DFT results

compound  symmetry  theory  average Bader volume per Mo atom [Å3]  average Bader volume per Fe atom [Å3]  average Bader volume per Ir atom [Å3]
MoFeIr2  #139  r2SCAN  12.4  10.0  16.9